Simulation summary

Formula; Space group; System; Theory; Bulk modulus [GPa]; experimental value
ordered Ta3W0.5Mo0.5; I4/mmm, no. 139; -; PET-OMAD-S (machine-learned potential); 195; -
ordered MgS0.5Te0.5; I-42d, no. 122; -; DFT-PBEsol; 46; -
Li2Al2SeS3; P1, no. 1; P1 configuration, 58% heteroatomic pairs; PET-OMAD-S (machine-learned potential); 45; -
TiPdPb; F-43m, no. 216; -; DFT-PBEsol; 121; -
Cs2MgGeS4; I-42m, no. 121; -; BLYP+D3; 21; -
MgHgBeS3; P3m1, no. 156; -; DFT-PBEsol; 65; -
MgCd2Sc6In3; C2/m, no. 12; -; MACE-MPA-0 (machine-learned potential); 61; -
VMoB2; Amm2, no. 38; -; PET-OMat-S (machine-learned potential); 282; -
In5N2As3; R3m; -; PET-OMat-S (machine-learned potential); 61; -
Cu2Sn2P3Sb; C2, no. 5; -; MACE-MPA-0 (machine-learned potential); 55; -
lithium (Li); Fm-3m, no. 225; -; DFT (LDA); 16; Li (bcc, Im-3m): bulk modulus = 11.402 GPa (298 K, annealed)
TiTa2W8; C2/m, no. 12; -; DFT-PBEsol; 278; -
TaZn7; Fm-3m, no. 225; -; DFT-r2SCAN; 112; -
barium aluminum tantalate (Ba2AlTaO6); Fm-3m, no. 225; -; DFT-PBEsol; 176; -
TiPtPb; F-43m, no. 216; -; DFT-r2SCAN; 136; -
TaNb5P6; Amm2, no. 38; -; PET-OMat-S (machine-learned potential); 188; -